Computed values

We ran rev-vdW-DF2 on atomically adsorbed oxygen on CO-covered CoSi2(111) (Si-terminated, initial CO coverage 3.6/nm²) (slab cell with a surface area of 1.12 nm²) and found that its d(O_ads–Si_surf), shortest is 1.61 Å and its d(O_ads–Co_surf), shortest is 2.04 Å.

When a H–C defect pair (H_i–C_Si) in Si (charge +1, C3v symmetry, atom: the defect's H, with 1 C as neighbours) is calculated with r2SCAN meta-GGA, the highest single-atom vibrational wavenumber with all other atoms frozen is 2557 cm^-1, the second-highest vibrational wavenumber from the single-atom partial Hessian (all other atoms frozen) is 833 cm^-1 and the lowest principal Einstein frequency of the atom with the rest of the lattice held fixed is 831 cm^-1.